DFT results

O2 S1 Se1 Sn1 Sr2 (No. 8) (under biaxial strain of -0.5% in the (100) plane) was studied in DFT (PBEsol) (remark: without LO-TO splitting), where its highest zone-center phonon frequency equals 573 cm⁻¹.

Within PET-OMAD-S (machine-learned potential), antifluorite K2O (Fm-3m) is found to have a mean lattice thermal conductivity at 300 K of 2.942 W/(m K) and a mean lattice thermal conductivity at 300 K with a single isotope of each element of 2.950 W/(m K).

Within hybrid DFT (HSE06), Ge3 Si1 Ta2 (No. 5) (remark: doubtful: it includes the strain energy of another functional's geometry) is found to have a formation energy of -0.28 eV per atom.

Ag1 F2 H1 (No. 194) (under +3% shear between [1-100] and [0001]) was studied in r2SCAN+D3(BJ), where its energy relative to the unstrained cell equals 0.042 meV/atom and its shear stress equals 0.034 GPa.